Ti2CN (space group R-3m, no. 166) by DFT-PBEsol => near-Fermi-level density of states (DOS, window half-width ≈ 0.2 eV) 0.328 states/eV per atom